First-principles data

Fe3O4 (I41/amd), Ir substituting for Fe (6-fold site), 1 in 12 by DFT-r2SCAN -> substitution energy 2.32 eV